Calculated properties

At the DFT-r2SCAN level, hexagonal PtSn (at a temperature of 600 K) (remark: metallic, and in good metals electrons carry most of the heat; by r2SCAN, their part is 96 W/(m K) at 300 K; the lattice part leaves out scattering by electrons, so may be too high) shows a lattice thermal conductivity of 2.0 W/(m K), an isotopically pure lattice thermal conductivity of 2.0 W/(m K), a lattice thermal conductivity in 100 nm grains of 1.5 W/(m K), a lattice thermal diffusivity of 0.97 mm²/s, an isochoric heat capacity of 2.03 MJ/(m³ K) and a heat capacity weighted anharmonic linewidth percent of frequency of 5.4.
At the DFT-r2SCAN level, RbNbB2O6 (Pmn21) shows an elastic constant (C44) of 13.9 GPa, an elastic constant (C55) of 69.8 GPa and an elastic constant (C66) of 9.2 GPa.
According to DFT-r2SCAN, silver gallium oxide (I-42d) has a mean on site force constant (Ag) of 48 N/m, a mean on site force constant (Ga) of 357 N/m and a mean on site force constant (O) of 225 N/m.
At the r2SCAN+U level, V2SiO4 (Fd-3m) (at a temperature of 300 K) shows a frequency below which heat is carried in 100 nm grains (50%) of 157 cm-1 and a frequency below which heat is carried in 100 nm grains (90%) of 282 cm-1.